Simulation summary

At the DFT-r2SCAN level, the Ti$_{\mathrm{Si}}$–P$_{\mathrm{C}}$ complex in 4H-carborundum (P6$_3$mc, no. 186) (on the quasi-cubic site of C and the quasi-cubic site of Si, net spin 0 μB at charge +1 and 1 μB at charge 0) (remark: such energies were too low in their lab check) shows a vertical emission energy if radiative (electron capture at charge +1) of 0.25 eV, a vertical photoionization energy (electron release from charge 0) of 0.90 eV, a vertical emission energy if radiative (hole capture at charge 0) of 1.71 eV and a vertical photoionization energy (hole release from charge +1) of 2.35 eV.